We ran r2SCAN+rVV10 on InBiS2 (Cm) and found that its arithmetic mean of the Voigt and Reuss shear moduli is 14.30 GPa, its isotropic Young's modulus in the Voigt–Reuss–Hill (VRH) scheme is 37.10 GPa and its ν_VRH is 0.297.
We ran PBEsol+D3(BJ) on the (100) surface of MgCd4S5 (I-4m2) (8.2 Å film) and found that its VBM depth below vacuum is 6.0 eV.
When the neutral point defect Ag_K in CsKAgSb (Ama2) (32-atom cell) is calculated with PBEsol, the mean outward NN displacement Δr around the defect is -0.185 Å and the largest host-atom relaxation distance is 1.016 Å.
When ordered Ga₀.₇₅Al₀.₂₅P₀.₂₅As₀.₇₅(112̄0) surface (P3m1) (5.9 Å film) is calculated with AM05, the calculated bandgap is 1.0 eV.
We ran PBEsol on the neutral point defect Pt_Pd in Pt₂PdAl (P4/mbm) (32-atom cell, from the pure elements) and found that its E_form is 0.0 eV.
When Mg3Hf3Zr (P63/m) is calculated with r2SCAN+SOC, the E_f is 0.1 eV atom⁻¹.
When PuPd₂Si₂(100) surface (I4/mmm) (4.0 Å film) is calculated with TASK (remark: not the ground state), the electronic density of states near the Fermi level (within about 0.2 eV) is 1.079 states/eV per atom, the spin polarization near the Fermi level is 34.52 % and the largest on-site spin moment is 5.507 Bohr magnetons.
We ran HSE06 on the point defect Au_In in rocksalt indium arsenide (1 in 27) (remark: doubtful: it includes the strain energy of another functional's geometry) and found that its substitution energy is 0.9 eV.
When the neutral point defect V_Y (13-fold site) in Y₈Ru (P6̄2m) (27-atom cell, Y-rich) is calculated with vdW-DF-cx (remark: doubtful: it includes the strain energy of another functional's geometry), the E_form is 2.1 eV.
We ran MACE-MPA-0 (machine-learned potential) on Y₂ScAlO₆ (R3̄) and found that its arithmetic mean of the Voigt and Reuss shear moduli is 75.01 GPa, its isotropic Young's modulus in the Voigt–Reuss–Hill (VRH) scheme is 191.6 GPa, its elastic stiffness c11 is 312.9 GPa, its elastic stiffness c12 is 131.8 GPa, its elastic stiffness c13 is 49.54 GPa and its elastic stiffness c33 is 235.5 GPa.
We ran SOGGA on the neutral point defect V_I (site 2 of 3) in ordered K₀.₂Na₀.₈I (Immm) (30-atom cell) and found that its cell spin magnetic moment is 0.998 Bohr magnetons and its largest on-site spin moment is 0.012 Bohr magnetons.
We ran PBEsol on a neutral Li interstitial in In3GaAl3P7 (Imm2) (28-atom cell, from the pure elements) (remark: doubtful) and found that its E_form is 0.3 eV.
When the (10-11) surface of hexagonal FeGe (P6/mmm) (4.8 Å film) is calculated with PBEsol, the surface energy is 1.7 J/m2.
When the point defect Sb_Te in ordered Cs₁.₅Rb₀.₅Te (P4̄m2) (1 in 8) is calculated with PBEsol, the cell spin magnetic moment is 1 Bohr magnetons and the largest on-site spin moment is 0.651 Bohr magnetons.
We ran r2SCAN on the point defect Ga_Sn in ilmenite-type calcium stannate (25% Ga) and found that its lattice parameter along the a axis is 5.450 Å, its cell length c is 15.27 Å, its doped-site bond distance d_avg, averaged over the 6 nearest neighbours is 2.026 Å and its ΔV/V (per-atom volumes) is -2.093 %.
We ran mBEEF on a nanosheet of PtSnNb₂S₈ (Pm) (2 layers) and found that its workfunction is 6.2 eV.